Calculated properties

Compound; Space group; System; Method; Remark; Result
Co2NiO3; P-3m1; -; DFT-HSE06; not the ground state; magnetic moment 1.33 μB/atom
Cu7Pb; Fm-3m; -; SevenNet-0 (machine-learned potential); without LO-TO splitting; highest zone-center phonon 211 cm-1
Hf-Ru-Co compound Hf5Ru4Co; P4/mmm; -; DFT-HSE06; -; calculated band gap 0.00 eV
CoAu2CuGe2 (cobalt gold copper germanide); C2/m; in the CoAu2CuSn2 lattice; DFT-PBEsol; -; "density of states within about 0.4 eV of the Fermi level 0.716 states/eV per atom; largest spin moment on one atom 1.092 μB"